Crystal  Space group  Case  Functional  Calculated band-gap energy [eV]
FePt2Ni  P4/mmm  +0.75% biaxial strain in the (001) plane  DFT (LDA)  0.0